YTeSe (space group Cmcm) was studied in r2SCAN+rVV10, where its net spin moment equals 0.00 Bohr magnetons per atom.
Within HSE06 with spin-orbit coupling, HgIBr (space group Cmc2_1) is found to have a Rashba parameter at the valence band maximum (HSE06) of 0.44 eV Å, an overall weight of one spin axis in the CB-edge spin texture with the HSE06 hybrid functional of 64 %, an offset of the smallest direct gap above the band gap from the HSE06 hybrid functional with spin-orbit interaction of 0.02 eV, a HSE06-calculated overall uniaxial share of spin polarisation at the valence band edge of 98 % and a valley splitting Δv of the valence band edge at the HSE06 level of 0.000 meV.
Within r2SCAN, anatase (TiO2) (temperature: 300) is found to have a fractional four-phonon contribution to the inverse lifetime of heat-carrying phonons at 300 K from Boltzmann transport theory at the r2SCAN level of 13 % and a phonon mean free path at 50% cumulative lattice thermal conductivity at 300 K (BTE, r2SCAN) of 25.3 nm.
TcO3 (space group Pm-3m) was studied in r2SCAN, where its crystal density equals 4.66 g/cc, its E_hull (compound itself excluded from the hull) equals 5 meV/atom, its cohesive energy Ec equals 5.14 eV atom⁻¹ and its N(EF) equals 0.24 per eV per atom.